Compound, Symmetry, Case, Theory, Result
ZrTi2GeO8, Cm, -, r²SCAN, lattice parameter a 10.64 Å; b lattice parameter 3.809 Å; c lattice constant 7.576 Å
Ta3NbCr3, P-6m2, -, PET-OMat-S (machine-learned potential), aggregate shear-wave velocity VS 2.669 km/s; Debye temperature ΘD from the average sound velocity 356.7 K
Hf5MnRh4 (110), P4/mmm, film thickness 9.0 Å, HSEsol, computed energy gap 0.00 eV
PoI4, P-1, "point defect Br_I (2-fold site), 1 in every 24 substituted", HSE06+D3(BJ), computed largest gap near EF 2.351 eV; computed E_LUMO − E_HOMO 2.351 eV